Simulation summary

Formula; Space group; System; Method; Quadrupole coupling constant C_Q(²⁷Al) [MHz]; Voronoi spin population of the atom [electrons]
wurtzite AlN; P63mc; Ca on Al's site next to Zr on Al's site, charge +1, spin 1/2, about C1 symmetry, nucleus: Al with 4 N at 1.85 to 1.90 Å, 1.9 Å from the atom with the most spin, the higher in isotropic coupling's size of 2 such; DD-PBE0 on HSE06 geometries; 6.63; -0.005